Compound	Symmetry	Theory	V/N [Å³/atom]
LaY3O	P4/mmm	DFT (r2SCAN)	25.6